| crystal | space group | method | remark | mixing enthalpy with respect to P3m1 Au₃InBi and P3m1 Au₃InSb [meV atom⁻¹] |
|---|---|---|---|---|
| Au₉In₃BiSb₂ | R3, No. 146 | WC | doubtful: it includes the strain energy of another functional's geometry | 0.703 |